Q: What does DFT (PBE) give for PbHg3S4 (R3m)?
A: The hole mass (harmonic mean over directions) is 0.350 m_e.

Task: estimate the vdW-DF-C09 result for 21R-carborundum.
Answer: hole mass (harmonic mean over directions) 0.625 m_e
Experimentally, SiC (alpha, wurtzite, P63mc) has a hole mass of 1 m_e (300 K).

Task: estimate the r2SCAN meta-GGA result for Sc2InGaO6 (R3).
Answer: hole mass (harmonic mean over directions) 1.453 m_e

Q: What does DFT (PBEsol) give for ZrTiO4 (zirconium titanate) (Cmmm, no. 65) (+0.75% uniaxial deformation along [010])?
A: The hole mass (harmonic mean over directions) is 2.063 m_e, the energy relative to the unstrained cell is 0.706 meV/atom and the uniaxial stress, positive in tension is 3.000 GPa.